Simulation summary

Task: estimate the PET-MAD-S 1.6+D3(BJ) (machine-learned potential) result for hexagonal AlBNP (space group P-6m2).
Answer: lowest optical phonon at the zone centre (negative if imaginary) 49.25 cm⁻¹

Task: estimate the GGA-PBEsol result for hexagonal K₅AgS₃ (space group P-62m) ((0001) biaxial strain, ε = +3%).
Answer: lowest optical phonon at the zone centre (negative if imaginary) 48.71 cm⁻¹